Formula & Space group & Case & Theory & Remark & ΔE_sub [eV] \\
\hline
NbMoCN & P3m1 & Cl substituting for C, 1 in 9 & SevenNet-l3i5 (machine-learned potential) & - & 1.49 \\
Hf2TiVN4 & P2/m & Bi substituting for V, 1 in 4 & PBEsol & doubtful: it includes the strain energy of another functional's geometry & 7.27 \\
P-Ti3AlC & - & Hf dopant on a Ti site, 1 in 24 & PBE & doubtful: it includes the strain energy of another functional's geometry & 0.40 \\
TiSn2Se6 & P-3m1 & Bi substituting for Sn, 1 in 8 & PET-OMat-S (machine-learned potential) & doubtful: it includes the strain energy of another functional's geometry & 0.95 \\
GaAl2N3 & Cm, No. 8 & Si dopant on an Al site (site 2 of 4), 1 in 8 & PBE & - & 2.78 \\
ordered Mg0.75Zn0.25O & Pmm2, No. 25 & F dopant on an O site (site 4 of 4), 1 in 16 & SevenNet-l3i5 (machine-learned potential) & - & 0.12 \\
Cu3Au-type HfRh3 & - & Ti dopant on a Hf site, 1 in 8 & PBE & - & 0.56 \\
ordered Ta0.75Nb0.25C & Cmmm, No. 65 & Cl dopant on a C site (next to 1 Nb and 5 Ta), 1 in 16 & PET-OMAD-S (machine-learned potential) & - & 2.31 \\
TaNbC2 & P-6m2 & Sb substituting for Nb, 1 in 9 & PET-OMat-S (machine-learned potential) & - & 3.88 \\
ordered ZnSe0.5Te0.5 & P2, No. 3 & S dopant on a Te site (site 1 of 2), 1 in 6 & PET-MAD-S 1.6 (machine-learned potential) & - & -0.73 \\
Mg2ZnS3 & Immm & Au substituting for Zn, 1 in 5 & MACE-MPA-0 (machine-learned potential) & - & 1.87 \\
zinc-blende Si0.5Ge0.5 & - & B dopant on a Si site, 1 in 16 & SevenNet-l3i5 (machine-learned potential) & - & 0.85 \\
Zn3In2S6 & P3m1, No. 156 & Li dopant on a Zn site (site 3 of 3), 1 in 9 & PET-OMat-S+D3(BJ) (machine-learned potential) & - & -1.21 \\
Sn2GeSeTe2 & P3m1, No. 156 & Bi dopant on a Te site (6-fold site), 1 in 8 & r2SCAN & - & 0.98 \\
t-ZrO2 & - & Y dopant on a Zr site, 1 in 8 & PET-OMat-S+D3(BJ) (machine-learned potential) & - & 2.07 \\
δ′-Ti2N & - & P dopant on a N site, 1 in 10 & PBE & - & 3.37 \\
CdSiO3 & R32 & Li substituting for Cd, 1 in 8 & AM05 & doubtful: it includes the strain energy of another functional's geometry & -1.40 \\
FeCoNi & I4mm, No. 107 & Al dopant on a Fe site, 1 in 9 & PBE & - & -1.02 \\
cubic SrTiO3 & Pm-3m, No. 221 & P dopant on an O site, 1 in 24 & PBEsol & - & 8.47 \\
Ca2SnPCl3 & P4/mmm, No. 123 & Se dopant on a P site, 1 in 4 & PBEsol & - & -0.77 \\
In2Ga3As3Sb2 & P1, No. 1 & Ge dopant on a Sb site (next to 1 Ga and 3 In), 1 in 6 & LDA & doubtful: it includes the strain energy of another functional's geometry & 0.38 \\
Ba2TiRuO6 & P4/mmm, No. 123 & Bi dopant on a Ti site, 1 in 4 & r2SCAN & doubtful: it includes the strain energy of another functional's geometry & 8.36 \\
W2C & P-31m, No. 162 & P dopant on a C site (site 2 of 2), 1 in 9 & rSCAN & doubtful: it includes the strain energy of another functional's geometry & 2.22 \\
NaCl-type AlAs & - & Si dopant on an As site, 1 in 27 & LAK & doubtful: it includes the strain energy of another functional's geometry & 1.36 \\
ordered PbS0.5Se0.5 & R-3m, No. 166 & As dopant on a Se site, 1 in 7 & PBE & - & 1.37 \\
HfZrTiN3 & C2, No. 5 & S dopant on a N site (site 3 of 3), 1 in 15 & WC & doubtful: it includes the strain energy of another functional's geometry & 2.46 \\
TiTaSi2 & P-6m2 & Nb substituting for Ta, 1 in 9 & r2SCAN & doubtful & -0.10 \\
wurtzite AlP & P63mc & Sn substituting for Al, 1 in 18 & LDA & doubtful: it includes the strain energy of another functional's geometry & 1.95 \\
rock-salt HfC & Fm-3m & Sc substituting for Hf, 1 in 16 & PBEsol & - & 1.04 \\
CuPt-ordered GaP0.5As0.5 & - & Ge dopant on a Ga site (next to 3 As and 1 P), 1 in 14 & PBE & - & 1.41 \\
InGa2As3 & P2_1, No. 4 & Ge dopant on a Ga site (site 1 of 2), 1 in 8 & PBEsol & doubtful & 1.03 \\
orthorhombic PbHfO3 & Pbam, No. 55 & Sb dopant on a Pb site (4-fold site), 1 in 8 & PBE & doubtful: it includes the strain energy of another functional's geometry & 2.18 \\